According to DFT-LDA, an As-for-Te substitution (site 3 of 6) in MgCd2Zn3Te6 (Pmm2) (1 out of 12) (remark: doubtful) has a total spin moment per cell of 0.393 Bohr magnetons and a maximum atom-resolved spin moment of 0.091 Bohr magnetons.

According to r2SCAN meta-GGA, Ir substituting for Ti in ilmenite-type ZnTiO3 (R-3) (12.5% Ir) has a total spin moment per cell of 1 Bohr magnetons and a maximum atom-resolved spin moment of 0.540 Bohr magnetons.

At the HSE06 hybrid DFT level, neutral Ni on the Co site (next to 4 Co, 4 Mn and 4 Ni) in Mn2Co3Ni3 (P4mm) (supercell size: 32 atoms) shows a total spin moment per cell of 61.88 Bohr magnetons and a maximum atom-resolved spin moment of 3.875 Bohr magnetons.

According to DFT (PBEsol), a Si-for-Al substitution (site 4 of 6) in ordered Sc0.25Al0.75N (P3m1) (1 out of 18) has a total spin moment per cell of 0.994 Bohr magnetons and a maximum atom-resolved spin moment of 0.104 Bohr magnetons.

At the r2SCAN meta-GGA level, a neutral missing Ge atom in HfGeSiN4 (I2_12_12_1) (supercell size: 28 atoms) (remark: doubtful: the cell, or its vacuum, may be too small for this result) shows a total spin moment per cell of 2 Bohr magnetons and a maximum atom-resolved spin moment of 0.503 Bohr magnetons.

According to GAM, a Bi-for-Te substitution in MgZn3Se3Te (P3m1) (1 out of 4) (remark: doubtful: the moment doesn't fit the electron count, so bands are partly filled on this k-mesh) has a total spin moment per cell of 0.559 Bohr magnetons and a maximum atom-resolved spin moment of 0.155 Bohr magnetons.

According to r2SCAN meta-GGA, a Cu-for-Mg substitution in barium magnesium tetrafluoride (Cmc2_1) (1 out of 4) has a total spin moment per cell of 1 Bohr magnetons and a maximum atom-resolved spin moment of 0.789 Bohr magnetons.

According to r2SCAN meta-GGA, a neutral missing H atom in Ca2AsH (Cmcm) (supercell size: 32 atoms) has a total spin moment per cell of 1 Bohr magnetons and a maximum atom-resolved spin moment of 0.039 Bohr magnetons.

At the DFT-LDA level, a Si-for-As substitution in AsSBr (P2_1/m) (1 out of 8) shows a total spin moment per cell of 1 Bohr magnetons and a maximum atom-resolved spin moment of 0.234 Bohr magnetons.

At the r2SCAN+D3(BJ) level, a neutral missing Sc atom (site 1 of 2) in Sc2H2ClBr3 (P3m1) (supercell size: 32 atoms) shows a total spin moment per cell of 1 Bohr magnetons and a maximum atom-resolved spin moment of 0.400 Bohr magnetons.

At the r2SCAN+D3(BJ) level, P substituting for S (site 4 of 6) in ZrSn3S6Se2 (P3m1) (1 in 18) shows a total spin moment per cell of 1 Bohr magnetons and a maximum atom-resolved spin moment of 0.451 Bohr magnetons.

At the DFT (PBEsol) level, Zn substituting for Na (site 1 of 2) in Na2SrSnCl6 (R3) (1 in 8) shows a total spin moment per cell of 1 Bohr magnetons and a maximum atom-resolved spin moment of 0.477 Bohr magnetons.

According to r2SCAN+rVV10, a Rh-for-Zn substitution in spinel zinc gallium oxide (Fd-3m) (1 out of 4) has a total spin moment per cell of 3 Bohr magnetons and a maximum atom-resolved spin moment of 2.000 Bohr magnetons.

At the r2SCAN meta-GGA level, W substituting for Sc in ScRhZn4 (F-43m) (1 in 4) shows a total spin moment per cell of 3 Bohr magnetons and a maximum atom-resolved spin moment of 1.674 Bohr magnetons.

At the DFT (PBEsol) level, a Sn-for-As substitution in KDP-type H6AsNO4 (1 out of 4) (remark: doubtful: it relaxed to a cell whose proportions differ from the given one's by over 8%) shows a total spin moment per cell of 1 Bohr magnetons and a maximum atom-resolved spin moment of 0.146 Bohr magnetons.

According to r2SCAN meta-GGA, a neutral native H interstitial in NaCaIrH6 (F-43m) (supercell size: 72 atoms) (remark: doubtful) has a total spin moment per cell of 0.179 Bohr magnetons and a maximum atom-resolved spin moment of 0.009 Bohr magnetons.

According to DFT (PBEsol), a B-for-Ge substitution in wurtzite-derived magnesium germanium nitride (1 out of 8) (remark: doubtful: the cell isn't fully relaxed) has a total spin moment per cell of 1 Bohr magnetons and a maximum atom-resolved spin moment of 0.221 Bohr magnetons.

At the DFT (PBEsol) level, a Te-for-Ta substitution in M-type lutetium orthotantalate (C2/c) (1 out of 4) shows a total spin moment per cell of 1 Bohr magnetons and a maximum atom-resolved spin moment of 0.154 Bohr magnetons.

According to r2SCAN meta-GGA, Hg substituting for Au in CsAuZnTe2 (Cmme) (12.5% Hg) has a total spin moment per cell of 1 Bohr magnetons and a maximum atom-resolved spin moment of 0.187 Bohr magnetons.

According to DFT (PBEsol), a Sb-for-Se substitution in LiH2SeI (Pmma) (1 out of 8) has a total spin moment per cell of 1 Bohr magnetons.

At the DFT (PBEsol) level, a Lu-for-Eu substitution (site 2 of 2) in europium(II) thiosilicate (P2_1/m) (25% Lu doping) (remark: doubtful) shows a total spin moment per cell of 20.68 Bohr magnetons and a maximum atom-resolved spin moment of 6.800 Bohr magnetons.

At the r2SCAN+rVV10 level, a Mn-for-Ru substitution in NaCa3RuO6 (R-3c) (1 out of 4) (remark: not the ground state) shows a total spin moment per cell of 11 Bohr magnetons and a maximum atom-resolved spin moment of 2.601 Bohr magnetons.

According to DFT (PBEsol), a Mo-for-Pt substitution in tetragonal platinous sulfide (5% Mo doping) (remark: doubtful: the cells may differ in a second way, such as a distortion that only some of them made, so their differences needn't come from the stated change) has a total spin moment per cell of 0.348 Bohr magnetons and a maximum atom-resolved spin moment of 0.172 Bohr magnetons.

At the DFT (PBEsol) level, a Bi-for-Si substitution in Cu2CdSiSe2Te2 (C2) (1 out of 5) (remark: doubtful: the moment doesn't fit the electron count, so bands are partly filled on this k-mesh) shows a total spin moment per cell of 0.717 Bohr magnetons and a maximum atom-resolved spin moment of 0.070 Bohr magnetons.

According to vdW-DF-cx, an Al-for-Bi substitution in SrBi2O6 (P-31m) (1 out of 6) has a total spin moment per cell of 2 Bohr magnetons and a maximum atom-resolved spin moment of 0.312 Bohr magnetons.

At the DFT (PBEsol) level, a neutral F vacancy (2-fold site) in CsPb2F5 (I4/mmm) (32-atom cell) shows a total spin moment per cell of 1 Bohr magnetons.

According to PBEsol+SOC, a Fe-for-Si substitution (site 1 of 2) in two-layer pseudowollastonite (monocalcium silicate) (C2/c) (1 out of 6) has a total spin moment per cell of 3.996 Bohr magnetons, a maximum atom-resolved spin moment of 2.936 Bohr magnetons and a maximum absolute site-resolved orbital moment m_orb of 0.011 Bohr magnetons.

At the DFT (PBEsol) level, a Ge-for-N substitution in caesium nitrite (P3_121) (5.56% Ge doping) shows a total spin moment per cell of 1 Bohr magnetons and a maximum atom-resolved spin moment of 0.212 Bohr magnetons.

At the PBEsol+U level, a neutral C-on-Cl antisite in RbNiC2N2Cl (I4/mmm) (28-atom cell) shows a total spin moment per cell of 5 Bohr magnetons and a maximum atom-resolved spin moment of 1.772 Bohr magnetons.

At the DFT (PBEsol) level, a Co-for-Ti substitution in cubic strontium titanium oxide (Pm-3m) (1 out of 8) shows a total spin moment per cell of 1 Bohr magnetons and a maximum atom-resolved spin moment of 0.677 Bohr magnetons.

According to DFT (PBEsol), a neutral native H interstitial in ScAgH4Cr2O10 (P-1) (supercell size: 36 atoms) has a total spin moment per cell of 1 Bohr magnetons.

According to r2SCAN meta-GGA, V substituting for Mo in Rb2MoO2S2 (C2/c) (1 in 4) has a total spin moment per cell of 1 Bohr magnetons and a maximum atom-resolved spin moment of 0.337 Bohr magnetons.